Simulation summary

formula	space group	method	computed bandgap energy [eV]
Sr2Cu(BO3)2	P21/c	HSE06	3.76